Computed values

When Ga3Ag2Ta in P4mm (same cell size and shape as TaAg2Al3) is calculated with r2SCAN, the average nearest-neighbor distance ⟨d_NN⟩ is 2.808 Å and the avg. NN distance at the Ga site (12 neighbors) is 2.856 Å.

When Li7O2Cl3 in I4/mmm (same cell size and shape as Li7O2Br3) is calculated with r2SCAN, the average nearest-neighbor distance ⟨d_NN⟩ is 2.153 Å and the avg. 1NN shell distance (Cl site) is 2.805 Å.

When AlAu3Pd4 in I4/mmm (same cell size and shape as Pd4Zn3Al) is calculated with r2SCAN, the average nearest-neighbor distance ⟨d_NN⟩ is 2.613 Å and the avg. NN distance at the Au site (14 neighbors) is 2.813 Å.

We ran r2SCAN on gamma titanium monoaluminide ([001], [110] shear strain component = +2.4%) and found that its average nearest-neighbor distance ⟨d_NN⟩ is 2.806 Å, its min. Ti–1NN distance is 2.806 Å and its d_max from Ti to its first coordination shell is 2.875 Å.